Relaxed structures from a DFT study of P on S's site at the intrinsic stacking fault on (111) in ZnS (F-43m)

They can include metastable forms and reference structures, such as a clean host or a free molecule. Learned potentials proposed many of the starting structures, and made any amorphous part.

A guest at one site (PS95Zn96, charge -1), relaxed in r2SCAN:
192
Lattice="11.4345 -6.6017 0 0 13.2034 0 0 0 24.9151" pbc="T T T"
S 5.726 -3.303 2.328
S 9.536 -3.304 2.322
S 3.832 -0.011 2.341
S 7.629 -0.006 2.328
S 1.906 3.325 2.341
S 5.71 3.297 2.322
S 9.52 3.299 2.328
S 0.002 6.611 2.328
S 3.809 6.611 2.328
S 7.617 6.596 2.328
S 11.414 6.591 2.341
S 1.906 9.911 2.322
Zn 7.632 -4.405 3.089
Zn 1.906 -1.08 3.082
Zn 5.72 -1.101 3.103
Zn 9.537 -1.105 3.089
Zn 0.017 2.192 3.082
Zn 3.795 2.192 3.082
Zn 7.614 2.197 3.089
Zn 1.906 5.505 3.103
Zn 5.71 5.497 3.089
Zn 9.526 5.5 3.103
Zn 0.001 8.812 3.089
Zn 3.811 8.812 3.089
S 7.626 -4.403 5.435
S 1.906 -1.1 5.437
S 5.725 -1.104 5.448
S 9.532 -1.101 5.435
S 0 2.201 5.437
S 3.812 2.201 5.437
S 7.62 2.199 5.435
S 1.906 5.511 5.448
S 5.714 5.501 5.435
S 9.521 5.498 5.448
S -0.001 8.807 5.435
S 3.812 8.807 5.435
Zn 9.533 -5.502 6.206
Zn 3.811 -2.196 6.206
Zn 7.63 -2.204 6.21
Zn 1.906 1.101 6.205
Zn 5.713 1.1 6.206
Zn 9.529 1.101 6.202
Zn 0.003 4.399 6.206
Zn 3.809 4.399 6.206
Zn 7.617 4.398 6.21
Zn 1.906 7.71 6.21
Zn 5.717 7.703 6.202
Zn 0.001 11.007 6.206
S 9.529 -5.501 8.548
S 3.812 -2.2 8.548
S 7.626 -2.202 8.55
S 1.906 1.101 8.548
S 5.718 1.101 8.548
S 9.529 1.101 8.544
S 0 4.402 8.548
S 3.812 4.402 8.548
S 7.621 4.4 8.55
S 1.906 7.706 8.55
S 5.717 7.703 8.544
S 0 11.003 8.548
Zn 5.718 -3.301 9.325
Zn 9.531 -3.301 9.329
Zn 0.001 0.001 9.326
Zn 3.811 0.001 9.326
Zn 7.624 0.001 9.325
Zn 1.906 3.301 9.326
Zn 5.715 3.3 9.329
Zn 9.529 3.301 9.325
Zn 0 6.603 9.325
Zn 3.812 6.603 9.325
Zn 7.623 6.602 9.325
Zn 1.906 9.905 9.329
S 5.718 -3.301 11.665
S 9.529 -3.3 11.668
S 0 0 11.666
S 3.812 0 11.666
S 7.624 0.001 11.665
S 1.906 3.302 11.666
S 5.718 3.302 11.668
S 9.529 3.3 11.665
S -0.001 6.603 11.665
S 3.813 6.603 11.665
S 7.622 6.603 11.665
S 1.906 9.903 11.668
Zn 9.528 -5.501 12.452
Zn 3.813 -2.2 12.452
Zn 7.622 -2.199 12.451
Zn 1.906 1.101 12.452
Zn 5.718 1.1 12.452
Zn 9.529 1.101 12.455
Zn 0 4.402 12.452
Zn 3.812 4.402 12.452
Zn 7.625 4.402 12.451
Zn 1.906 7.701 12.451
Zn 5.718 7.703 12.455
Zn 0 11.003 12.452
S 9.528 -5.5 14.785
S 3.812 -2.201 14.785
S 7.619 -2.198 14.785
S 1.906 1.101 14.785
S 5.718 1.102 14.785
S 9.529 1.101 14.79
S -0.001 4.402 14.785
S 3.813 4.402 14.785
S 7.627 4.404 14.785
S 1.906 7.698 14.785
S 5.717 7.703 14.79
S 0 11.002 14.785
Zn 5.716 -3.3 15.577
Zn 9.525 -3.298 15.568
Zn 0 0 15.572
Zn 3.812 0 15.572
Zn 7.622 0.002 15.577
Zn 1.906 3.302 15.572
Zn 5.721 3.304 15.568
Zn 9.53 3.302 15.577
Zn 0 6.601 15.577
Zn 3.812 6.601 15.577
Zn 7.624 6.603 15.577
Zn 1.906 9.899 15.568
S 5.715 -3.299 17.903
S 9.521 -3.296 17.891
S 0 0.001 17.894
S 3.812 0.001 17.894
S 7.621 0.002 17.903
S 1.906 3.301 17.894
S 5.725 3.306 17.891
S 9.531 3.303 17.903
S 0 6.6 17.903
S 3.812 6.6 17.903
S 7.626 6.604 17.903
S 1.906 9.894 17.891
Zn 7.623 -4.398 18.691
Zn 11.428 -4.397 18.682
Zn 5.712 -1.097 18.695
Zn 9.527 -1.101 18.691
Zn 3.818 2.205 18.682
Zn 7.624 2.204 18.691
Zn 1.906 5.496 18.695
Zn 5.72 5.501 18.691
Zn 9.534 5.505 18.695
Zn 0.002 8.801 18.691
Zn 3.81 8.801 18.691
Zn 1.906 12.096 18.682
S 7.623 -4.399 21.015
S 11.429 -4.397 20.989
S 5.713 -1.097 21.019
S 9.528 -1.1 21.016
S 3.817 2.204 20.989
S 7.623 2.202 21.015
S 1.906 5.497 21.019
S 5.718 5.502 21.015
S 9.533 5.505 21.019
S 0.001 8.802 21.015
S 3.811 8.802 21.015
S 1.906 12.097 20.989
Zn 9.544 -5.491 21.809
Zn 3.796 -2.192 21.809
Zn 7.618 -2.197 21.799
Zn 5.702 1.11 21.809
Zn 9.529 1.101 21.797
Zn 0 4.384 21.809
Zn 3.812 4.384 21.809
Zn 7.628 4.404 21.799
Zn 1.906 7.697 21.799
Zn 5.717 7.703 21.797
Zn 0.016 11.012 21.809
Zn 1.906 1.101 21.866
S 7.631 -2.205 24.13
S 11.432 -2.175 24.134
P 1.906 1.101 24.13
S 5.74 1.091 24.134
S 9.529 1.101 24.128
S 3.814 4.426 24.134
S 7.615 4.397 24.13
S 11.414 4.387 24.134
S 1.906 7.712 24.13
S 5.717 7.703 24.127
S 9.506 7.692 24.134
S 3.832 10.989 24.134
Zn 5.723 -3.303 24.899
Zn 9.548 -3.311 24.889
Zn 0.057 0.034 24.879
Zn 3.755 0.033 24.879
Zn 7.629 -0.003 24.899
Zn 1.906 3.236 24.879
Zn 5.698 3.29 24.889
Zn 9.523 3.299 24.899
Zn 0.001 6.609 24.899
Zn 3.811 6.609 24.899
Zn 7.618 6.599 24.899
Zn 1.906 9.925 24.889
